Task: estimate the harmonic transition-state theory on rev-vdW-DF2 result for the reaction Al(C2H5)F2* → Al(C2H5)F* + F* on Al-terminated NiAl(100) (remark: this method missed its lab check on barriers).
Answer: log10(kf/s⁻¹) at 200 °C 8.5, log10(kf/s⁻¹) at 300 °C 9.3, log10(kf/s⁻¹) at 400 °C 9.9, log10 of the reverse rate constant in s⁻¹ at 300 °C, per site at unit coverages 9.2 and log10 of the reactive sticking coefficient at 300 °C 0.0

Task: estimate the HSE06 on r2SCAN geometries result for a Zn atom (bonded to 4 O; 3.90 Å from the defect) at an O vacancy holding one H (charge +1; as H on metal; the missing O was bonded to 2 In and 1 Zn; nearest metals Zn at 2.0 Å, In at 2.1 Å, In at 2.5 Å, Zn at 2.8 Å and Zn at 3.2 Å) in amorphous In-Zn oxide (In:Zn = 1:5) (remark: such values missed their lab check; a learned potential made the glass).
Answer: ⁶⁷Zn quadrupole coupling C_Q (eQV_zz/h) -12.4 MHz

Task: estimate the r2SCAN+rVV10 result for a 4-atom Bi cluster on monolayer 1T-PtSe2 (lowest heaped or upright form).
Answer: shortest Bi-Bi bond length in the cluster 2.99 angstrom, distance to the nearest surface Se atom 3.64 angstrom, net atomic charge summed over the cluster, Bader method 0.24 e, Hirshfeld net spin population N↑ − N↓ of the cluster 0.0 μ_B and energy to detach the cluster from the support with its shape held frozen (positive if bound) 0.79 eV

Task: estimate the LDA on r2SCAN+rVV10 geometries result for an isolated GaN(0001) slab of 6 cation planes built from the P6_3mc wurtzite phase (2×2 surface unit cell, area 35 Å², 4 Cl⁻ added to the positively charged face and an equal number of H⁺ to the negatively charged face) (remark: not checked against measurements; the relaxation didn't fully converge; unsure, as the film's gap is nearly or fully closed in r2SCAN+rVV10; includes the effect of the field from its faces' net charge).
Answer: slab energy in excess of the bulk crystal and free HCl at 0 K, divided by the total area of both surfaces -0.071 J/m², energy above the bulk hexagonal wurtzite phase (P63mc) plus free HCl at 0 K -13.1 meV per cation and energy of reaction of the pristine film with HCl, per charge pair formed on its faces (negative if exothermic) -3.612 eV

Q: What does r2SCAN+rVV10 give for aniline on the clean Cu(110) surface (molecularly adsorbed at 0.93 per nm²) (remark: this method missed its lab check)?
A: The ΔE_ads (negative means binding) is -1.69 eV.

Task: estimate the HSE06-D3(BJ)//r2SCAN+rVV10 result for the reaction N-H* + [Cu(iPr-amd)]2 → N-Cu2(iPr-amd)* + HiPr-amd (first ligand exchange; iPr-amd = N,N'-diisopropylacetamidinato) on β-Si3N4(0001) with 6.0 NH2 and 6.0 NH per nm² (1.50 nm² cell) (remark: not checked against measurements).
Answer: adsorption energy E_ads of the reactant (negative = exothermic) -1.45 eV, reaction energy with reactants and products at infinite separation 0.19 eV, reaction energy at the best site found, after byproduct desorption and relative to the separated reactants -0.17 eV, reaction energy from isolated reactants to adsorbed products (before desorption) -0.82 eV and desorption energy of the gas-phase product 1.00 eV

Q: What does rev-vdW-DF2 give for the step H2* + F* → HF* + H* on Si-terminated HfSi(210) with axes ordered b < c < a (remark: this method missed its lab check)?
A: The reaction barrier referenced to the separately adsorbed reactants is 1.62 eV.

Task: estimate the HSE result for a complex of a B substitutional on Al and the H interstitial (B_Al–H_i) in Al1 N1 (spin state with total moment 1 μB for defect charge 0 and 0 μB for defect charge -1, metastable form of the defect at charge 0) (remark: one charge is never the lowest (negative U); from an extrapolated curve; such barriers missed their lab check, and real ones can be far lower).
Answer: classical barrier for hole capture at charge state -1 (configuration-coordinate diagram) 0.37 eV

Q: What does ωB97X-D3(BJ) give for gaseous Co(vtms)(CO)2(NO)⁻ (doublet, anion of: dicarbonyl(nitrosyl)(vinyltrimethylsilane)cobalt)?
A: The smallest cobalt–carbon internuclear separation (central atom to ligand) is 1.771 angstrom, the longest Co–C distance from the central atom to a ligand is 2.051 angstrom, the d(Co–N) is 1.852 angstrom, the carbon–cobalt–carbon angle is 102 degrees, the smallest C–Co–N bond angle is 106 degrees and the largest angle subtended at Co by C and N is 120 degrees.

Q: What does r²SCAN give for an O atom (bonded to 2 In and 2 Ga at 1.85 to 2.64 Å) in amorphous In-Ga oxide (In:Ga = 2:1) (defect-free, quenched sample 7) (remark: such values missed their lab check; a learned potential made the glass)?
A: The NQCC C_Q for ¹⁷O is 3.58 MHz and the asymmetry parameter of the nuclear quadrupole interaction is 0.88.

Q: What does r2SCAN+rVV10//rev-vdW-DF2 give for the elementary step N2O* → N2* + O* on CH2CHCH2-covered Ir(111) with 2.9 preadsorbed CH2CHCH2 per nm² (surface cell area 1.03 nm²) (remark: the same calculation in rev-vdW-DF2 missed its lab check on clean surfaces' barriers)?
A: The reaction barrier measured from the adsorbed reactant is 0.04 eV, the reverse reaction barrier with respect to separately adsorbed products is 2.11 eV, the transition-state energy referenced to the vapor-phase reactant is -1.19 eV and the ΔEa,app (covered − clean), with gas-phase reference states is -0.49 eV.

Q: What does harmonic transition-state theory on rev-vdW-DF2 give for the elementary step AlH(CH3)2I* → Al(CH3)2I* + H* on the Al/Cu-terminated η2-CuAl(001) surface, with cell axes ordered b < c < a (remark: this method missed its lab check on barriers; the barrier may be too low, as DFT didn't follow the whole path)?
A: The log10(kf/s⁻¹) at 200 °C is 4.0, the log10(kf/s⁻¹) at 300 °C is 5.4, the log10(kf/s⁻¹) at 400 °C is 6.4 and the log10 of the reverse rate constant in s⁻¹ at 300 °C, per site at unit coverages is 5.8.

Task: estimate the HSE result for near-interfacial V_O defect containing 2 added H atoms, a-La2O3 on a-SiO2 (z = 6.0 Å into amorphous SiO2, with z = 0 at interface 1) (remark: one site in one model; the passivant doesn't stay bonded at the defect).
Answer: net spin magnetic moment in charge state +2 0.00 μ_B

Task: estimate the DFT-LDA result for a bilayer of HfSSe (S-Hf-Se from the bottom) in AbC BcA stacking (stacking sequence read from the bottom up, capital letters denote anions) (remark: not checked against measurements).
Answer: valence band edge referenced to the upper vacuum level -5.813 eV and CB edge position vs. top vacuum level -5.497 eV

Task: estimate the r2SCAN on r2SCAN+rVV10 geometries result for a Cl atom (in ClMoO2; bonded to Mo) of the adsorbed product of the step MoO2Cl2 → MoO2Cl* + Cl* on clean InAs(110) surface (adsorbate coverage of 0.64 per nm²) (remark: the product may have lower forms; less sure, as electrons probably drifted into a level that the hole pulls down).
Answer: net Bader charge of the core-ionized chlorine atom, core-hole charge included 0.11 e and increase in the adsorbate's Bader electron population with the core hole (an overestimate of the charge transfer) 0.55

Task: estimate the HSE06 on r2SCAN geometries result for an O atom (bonded to 1 Ga and 2 Zn; to 1 In, 1 Ga and 2 Zn without the defect; 2.84 Å from the defect) at an O vacancy holding one H (charge -1; as H on metal; the missing O was bonded to 1 In, 1 Ga and 2 Zn; nearest metals Ga at 1.8 Å, Zn at 2.1 Å, In at 2.4 Å, Zn at 2.7 Å and Ga at 3.2 Å) in amorphous indium gallium zinc oxide with an atomic ratio of In:Ga:Zn = 3:2:1 (remark: such values missed their lab check; a learned potential made the glass; it may ionize in a larger cell; metals trap two of the electrons, and in HSE06 such forms are almost never as stable as charge +1).
Answer: NQCC C_Q for ¹⁷O 2.57 MHz

Task: estimate the PBEsol + non-self-consistent spin-orbit coupling on rescaled r2SCAN geometries result for a free-standing 1.16 nm thick (111) film of TaC (Fm-3m) (9 atomic layers, both faces Ta-terminated, 300 K, current along [10-1]) (remark: not checked against measurements).
Answer: ballistic conductance per unit width for a Fermi level shift of -0.2 eV 7.99 G₀/nm, ballistic conductance per unit width for a Fermi level shift of -0.1 eV 6.50 G₀/nm, ballistic conductance per unit width for a Fermi level shift of +0.1 eV 7.65 G₀/nm and ballistic conductance per unit width for a Fermi level shift of +0.2 eV 8.49 G₀/nm

Task: estimate the r²SCAN result for a Ga atom (bonded to 5 O at 1.85 to 2.03 Å) in amorphous Ga-Zn mixed oxide with a molar Ga-to-Zn ratio of 2:1 (defect-free quenched configuration #3) (remark: such values missed their lab check; a learned potential made the glass).
Answer: ⁷¹Ga quadrupolar coupling constant C_Q -15.4 MHz and asymmetry parameter of the nuclear quadrupole interaction 0.41

Q: What does r²SCAN give for a complex of a F substitutional on O and the H interstitial (F_O–H_i) in rhombohedral LaAlO3 (R-3c) (charge 0, C1 symmetry, local vibrational mode: the 2nd highest of 3)?
A: The kinetic energy distribution (KED) fraction for the H atom in the defect is 0.97 and the vibration angle of the defect's H atom with respect to the c-axis is 72 degrees.

Task: estimate the r2SCAN on HSE06 geometries result for a Pt substitutional on Si (Pt_Si) in 4H-SiC (4H polytype, charge 0, spin 1, on the hexagonal site of Si, about Cs symmetry, nucleus: C with 3 Si at 1.85 to 1.86 Å and 1 Pt at 2.06 Å, 2.06 Å from the atom with the most spin) (remark: the ground state is unsure; in a test radical the isotropic part was over 25% off the all-electron value).
Answer: carbon-13 contact hyperfine coupling 23.5 MHz and dipolar part of the ¹³C hyperfine interaction, (A∥ − A_iso)/2 11.0 MHz

Q: What does RPBE on r2SCAN geometries give for a Co substitutional on Si (Co_Si) in Ni1 Si2 (Fm-3m) (remark: not checked against measurements)?
A: The heat of solution of cobalt (references: bulk Co and bulk Si) is 0.01 eV.

Q: What does rev-vdW-DF2 give for CH3OH(ads) → CH2OH(ads) + H(ads) on Ru(0001) at an O precoverage of 5.9 nm⁻² (surface cell area 1.02 nm²) (remark: the barrier may be too high, as the path starts above the reactants' lowest state)?
A: The length of the breaking C-H bond in the transition state is 1.52 angstrom, the magnitude of the TS imaginary frequency with the slab atoms held fixed is 936 1/cm, the total net Bader charge of the adsorbed species in the TS geometry is -0.06 e and the zero-point energy contribution to the forward activation barrier is -0.17 eV.

Task: estimate the harmonic transition-state theory on r2SCAN+rVV10//rev-vdW-DF2 result for the elementary step Si3H8* → SiH3SiH2SiH2* + H* on NbSi2(10-12) (Si termination) with CH3 pre-adsorbed at 7.8 per nm² (surface cell area 1.53 nm²) (remark: the same calculation in rev-vdW-DF2 missed its lab check on clean surfaces' barriers; the surface itself rearranges; an adsorbed state may be short-lived; may include a further rebuilding of the surface; getting through the layer probably has a higher barrier).
Answer: log10 of the reverse rate constant in s⁻¹ at 300 °C, per site at unit coverages 11.0

Task: estimate the HSE06 ΔSCF result for a Si atom (bonded to 1 O at 1.66 Å, 1 S at 2.13 Å and 2 Si at 2.29 to 2.31 Å; bonded to the added S; 0.8 Å into the Si from the Si/SiO2 interface at the channel's upper face) at a Si dangling bond (backed by two Si and one O) with added SH (charge 0; at the Si/SiO2 interface at the channel's upper face) in a stack of Si(001)/SiO2/HfO2 stack (remark: atoms' shifts narrowly missed their lab check; one small model of the interface; the frozen core made Si's shifts 12% too large in test molecules).
Answer: Si 2p core-level shift relative to the mean binding energy inside defect-free Si 1.26 eV